Simulation summary

r2SCAN run on HfZrO4 in Cmmm, Ga on Zr's site finished: closest gallium–oxygen distance, charge state +2 = 1.81 angstrom, displacement of Ga from the lattice site in charge state +2 = 0.64 angstrom, closest gallium–oxygen distance, charge state 0 = 1.98 angstrom, displacement of Ga from the lattice site in charge state 0 = 0.08 angstrom
LDA run on polar o-ZrO2 co-doped on the cation sublattice with Ga (6.25%) and Nb (6.25%), mechanically free, single Zr28Ga2Nb2O64 SQS, monodomain, long axis as 1, polarization as 3, sign of P taken from the fluorite reference (remark: not checked against measurements) finished: piezoelectric charge coefficient (d33) = -3.2 pm/V, piezoelectric charge coefficient (d31) = -2.7 pm/V, piezoelectric charge coefficient (d32) = -3.2 pm/V, piezoelectric charge coefficient (d15) = -3.0 pm/V, piezoelectric charge coefficient (d24) = 12.1 pm/V, d33,f (clamped film, along c) = -5.11 pm/V
scalar-relativistic r2SCAN run on two-atom system of uncharged Ba and Bi in free space, lowest-energy spin-unrestricted solution found finished: difference between the numbers of majority- and minority-spin electrons at 0.4 Å = 1, difference between the numbers of majority- and minority-spin electrons at 0.45 Å = 1, difference between the numbers of majority- and minority-spin electrons at 0.5 Å = 1, difference between the numbers of majority- and minority-spin electrons at 0.6 Å = 1, difference between the numbers of majority- and minority-spin electrons at 0.8 Å = 1, difference between the numbers of majority- and minority-spin electrons at 0.9 Å = 5
rev-vdW-DF2 on r2SCAN+rVV10 geometries run on 1T-ZrS2 monolayer, free-standing, with adjacent upper-face and lower-face S vacancies at minimum separation and one Pd atom (remark: the same calculation in r2SCAN+rVV10 missed its lab check; the empty opening is metastable) finished: binding energy at the global-minimum site with respect to the free atom, positive if bound = 4.51 eV, saddle-point energy for permeation relative to the free atom = -3.50 eV, energy relative to an adatom on the pristine sheet at its deepest site = -0.83 eV, ΔE_TS for passing through the sheet (ref. adatom on pristine sheet) = 0.18 eV
RPBE run on B20 CoSi(001)/Cl/B20 CoSi(001) junction with 7.8 Cl atoms/nm², bottom layer named first, in-plane close-packed directions parallel (remark: the same calculation in r2SCAN missed its lab check; an idealized interface; a small or negative work is unsure) finished: interface-stack work of separation, weakest plane = 0.04 J m⁻²
ωB97X-D3(BJ) run on gaseous W(NMe2)⁻, quintet, anion of: (dimethylamido)tungsten finished: charge on the W atom from Hirshfeld population analysis (HPA) = -0.59 e, sum of Hirshfeld atomic charges in the dimethylamido ligand = -0.41 e, Hirshfeld spin density on W = 3.85, spin population (Hirshfeld) on N(CH3)2 = 0.15
r2SCAN run on hydrogen adsorption system on bcc tungsten (100) with one adsorbed atom per cell, slab cell with in-plane area A = 161 Å^2 (remark: not checked against measurements; the bare face reconstructs in this cell) finished: share of surface-reflected electrons that conserve k∥ = 0.83, fraction of electrons undergoing interband reflection = 0.29
CCSD(T)//ωB97X-D3(BJ) run on gas-phase ion-pair formation e⁻ + Ru(C4H6)(CO) → Ru(CO)⁻ + 1,3-C4H6⁺ + e⁻, ligand: butadiene (remark: not checked against measurements; some of this molecule's thresholds have a large triples correction; spin-contaminated) finished: thermochemical onset at 0 K = 10.47 eV
HSE06 on r2SCAN geometries run on amorphous Ga2O3, Ga atom (bonded to 5 O; to 4 O without the defect; 2.91 Å from the defect) at interstitial H (charge -1; as H on metal; nearest metals Ga at 1.5 Å, Ga at 1.9 Å, Ga at 2.9 Å, Ga at 3.2 Å and Ga at 3.3 Å) (remark: such values missed their lab check; a learned potential made the glass; usually not the lowest form at this charge) finished: ⁷¹Ga quadrupole coupling C_Q (eQV_zz/h) = 11.7 MHz
PBE0-D3(BJ)/SMD//B3LYP-D4 run on OH⁻-mediated Si–N bond breaking in the Si(NH2)2F-NHSiH3 cluster model of silicon nitride in water, 1 further explicit water, etchant at 1 mol/L, associative path (remark: this method missed its lab check; the change with temperature is unreliable; with so few waters the separated reactants lie too high, so the etchant seems too reactive; ωB97M-V's Si-N barriers are far below those from measured etch rates) finished: log10 of the Eyring rate constant per bond (s⁻¹) at 80 °C and 1 M etchant = 5.4
r2SCAN+rVV10 run on Cl adsorbed on clean cubic TaN(100), coverage 15.6 nm⁻², 0.77 nm^2 surface supercell (remark: a rebuilt layer, which a real surface needn't reach; from a provisional projection; r2SCAN+rVV10's magnetism here may be an artefact; the slab may be too thin; the starting surface has a lower form) finished: average ICOHP of uncleaved tantalum–nitrogen back bonds before the surface is modified (raised surface Ta with 1 added Cl attached) = -3.29 eV, average ICOHP of the intact Ta–N back bonds after modification for a lifted surface Ta atom bonded to 1 added Cl = -3.87 eV
PBE0-D3(BJ)//ωB97X-D3(BJ) run on reaction Mg(SH)2(g) + e⁻ → Mg(SH)⁺(g) + SH(g) + 2e⁻ (remark: not checked against measurements) finished: thermochemical onset at 0 K = 10.81 eV
r2SCAN+rVV10 run on non-crystalline Al2O3 with 7.2 surface OH groups per square nanometer, reaction O-H* + MoO2Cl2 → O-MoO2Cl* + HCl at a full inhibitor layer of CF3COOH (bound by CF3COOH + OH* → C2O2F3* + H2O; 3.6 per nm²), less one molecule per cell,, simulation cell cross-section 1.11 nm² (remark: not checked against measurements; one patch of a glass that a learned potential made; the slab has a lower form) finished: TS energy relative to separated reactants = -0.31 eV, reaction barrier from the adsorbed state = 0.89 eV, adsorbed-product state energy with respect to the isolated reactants = -0.65 eV, energy of the separated products relative to the separated reactants = -0.22 eV
r2SCAN on HSE06 geometries run on Si2N2O in Cmc21, Sn on Si's site, charge -1, spin 1/2, about C1 symmetry, nucleus: Sn with 1 O at 2.02 Å and 3 N at 2.05 to 2.11 Å, part of the defect and with the most spin (remark: this charge is never the stable one; the isotropic part lacks core polarization) finished: isotropic component of the tin-119 hyperfine tensor = -13761 MHz, anisotropic ¹¹⁹Sn hyperfine coupling constant b (A∥ = a + 2b) = -180 MHz
r2SCAN+rVV10 run on epitaxial Co film lattice-matched in plane to the bare TiC(100) substrate (remark: this method missed its lab check on wetting; the reference is hcp Co, though this method puts fcc lower) finished: per-atom energy of deposited monolayer 1 relative to the unstrained bulk metal (negative if the film wets the substrate) = 1.18 eV, energy change per atom on transferring metal from its unstrained bulk to monolayer 2 = -0.50 eV, energy change per atom on transferring metal from its unstrained bulk to monolayer 3 = 0.32 eV, formation energy of the first monolayer per unit area, from the bulk metal and the bare substrate = 2.03 J m⁻²
r2SCAN+rVV10//rev-vdW-DF2 run on SiI2CH2CHCH2 adsorbed on Ni-terminated δ-Ni2Si(100) (axes b < a < c) (remark: the same calculation in rev-vdW-DF2 missed its lab check) finished: formation energy relative to CH4(g), SiH4(g), HI(g) and H2(g) = -2.02 eV